First-principles data

tetragonal Zn₂SnO₄ (zinc orthostannate) (P4₁22), Pt atom occupying a Sn lattice site
functional: r2SCAN
net atomic charge of Pt from Bader analysis, defect charge state +2: 1.74 e
net atomic charge of Pt from Bader analysis, defect charge state +1: 1.72 e
net atomic charge of Pt from Bader analysis, defect charge state 0: 1.57 e

monoclinic ordered In₀.₁₂₅Al₀.₈₇₅N (Cm), Pt atom occupying an Al lattice site, atomically ordered alloy, substitution at the 2a Wyckoff site, 4 neighbouring N atoms, average site–N distance 1.91 Å
functional: r2SCAN
net atomic charge of Pt from Bader analysis, defect charge state +2: 1.00 e
net atomic charge of Pt from Bader analysis, defect charge state +1: 0.82 e
net atomic charge of Pt from Bader analysis, defect charge state 0: 0.63 e
net atomic charge of Pt from Bader analysis, defect charge state -2: -0.12 e
net atomic charge of Pt from Bader analysis, defect charge state -3: -0.56 e

monoclinic arsenic selenide, interstitial Pt
functional: r2SCAN+rVV10
net atomic charge of Pt from Bader analysis, defect charge state +2: 0.08 e
net atomic charge of Pt from Bader analysis, defect charge state 0: -0.21 e
net atomic charge of Pt from Bader analysis, defect charge state -2: -0.27 e